SCAN gives AlGa4N3As2 (P1) (remark: doubtful: it includes the strain energy of another functional's geometry) a mixing energy relative to Ga5N3As2 and Al5N3As2 in the C2 structure of 8.094 meV per atom. GGA-PBEsol predicts that a neutral Ni vacancy in NiPtF6 (R-3) (32-atom cell, from the pure elements) (remark: doubtful) has a ΔEf of 4.2 eV. N12 gives CaAuBi2 (I4/mmm) a calculated band gap of 0.0 eV. HISS predicts that a sheet of Ga2S3 has an electron affinity χ of 4.2 eV. HSE gives Ti3Cu4Ge2 (P-62m) a calculated band gap of 0.0 eV. N12 predicts that a neutral H interstitial in Ba2GeNAs (P21/m) (40-atom cell) has a calculated HOMO-LUMO gap of 0.000 eV. GGA-PBEsol predicts that the (10-10) surface of LiTbSe2 (R-3m) (4.7 Å film) has a magnetic moment of 1.5 μ_B/atom. vdW-DF-C09 gives the PtPd3Ag2(100) surface (P21/m) (d_slab = 7.9 Å) a calculated band gap of 0.0 eV. mBEEF predicts that the K2HSBr(010) surface (P21/m) (d_slab = 12.0 Å) has an electron affinity χ of 1.5 eV. HSE gives the (101) surface of MgSc2Pd3 (P4/mmm) (9.3 Å film) a workfunction of 3.4 eV. r²SCAN predicts that Zn substituting for Ag in Au3AgSn3 (R-3) (1 in 4) has a substitution energy E_sub of 0.1 eV. GGA-PBEsol gives the NbRu3Ge2(110) surface (P4/mmm) (d_slab = 8.5 Å) an electronic density of states near the Fermi level (within about 0.2 eV) of 0.456 states/eV per atom. GGA-PBEsol gives the AgMnBr3(010) surface (C2/m) (d_slab = 12.2 Å) a surface formation energy of 0.1 J m⁻². SevenNet-l3i5 (machine-learned potential) gives Sc4IrNi2 (R-3m) (remark: without LO-TO splitting) an ω_max(Γ) of 230 1/cm. PET-OMat-S (machine-learned potential) gives a neutral Ru-on-Ir antisite (next to 12 Ir) in RuIr7 (Fm-3m) (32-atom cell, Ir-rich) a ΔEf of 0.0 eV. r²SCAN predicts that substitutional Na on the Pd site (NaPd) in B2 PdCu (Pm-3m) (1-in-16 replacement) has a length of lattice vector a of 2.988 Å, a doped-site bond distance d_avg, averaged over the 8 nearest neighbours of 2.642 Å and a relative change in volume per atom of 0.825 %. r²SCAN gives the Cs2BiF6(111) surface (Fm-3m) (d_slab = 5.4 Å) a surface formation energy of 0.1 J m⁻². MS1 predicts that a neutral Mn vacancy in TaMnFeSn (F-43m) (32-atom cell) (remark: doubtful: the moment doesn't fit the electron count, so bands are partly filled on this k-mesh) has a cell spin magnetic moment of 30.01 μB and a largest on-site spin moment of 2.925 μB. r²SCAN gives Nb5MoN6 (P-31m) a formation enthalpy of -1.0 eV atom⁻¹. r²SCAN predicts that Br substituting for Cl (next to 2 Cd) in K2CdCl4 (C2/m) (1 in 16) has a length of lattice vector a of 13.16 Å, a unit cell dimension b of 4.046 Å, a cell parameter along the c axis of 8.283 Å, a doped-site bond distance d_avg, averaged over the 2 nearest neighbours of 2.802 Å and a relative change in volume per atom of 1.686 %. GGA-PBEsol gives Hf2Zr4CO2 (C2/m) a longitudinal acoustic velocity (polycrystalline average) of 5.488 km/s, a vt (polycrystal) of 2.853 km/s and a Debye characteristic temperature from elastic data of 380.3 K. GGA-PBEsol gives VAlO3 (P21/m) (remark: not the ground state; without LO-TO splitting) an ω_max(Γ) of 865 1/cm. PBEsol+D3(BJ) predicts that the MgHgS2(110) surface (Pmc21) (d_slab = 10.6 Å) has a calculated Eg (direct) of 1.660 eV. GGA-PBEsol predicts that the MgFe2(10-10) surface (P63/mmc) (d_slab = 8.3 Å) has an electronic density of states near the Fermi level (within about 0.2 eV) of 0.987 states/eV per atom, a spin polarization P close to the Fermi level of -13.43 % and a largest on-site spin moment of 2.423 μB.